## CaNbO3 (Pnma)
PBEsol+DMFT at 600 K, paramagnetic results
m*/m_band (DMFT): 1.4
DMFT Sommerfeld coefficient Cel/T per formula unit: 7.5 mJ/(mol K²)
largest instantaneous local magnetic moment along one axis from DMFT: 1.50 Bohr magnetons
max. long-lived local moment mz (DMFT, PM phase): 0.3 Bohr magnetons
energy gap from paramagnetic DMFT: 0.0 eV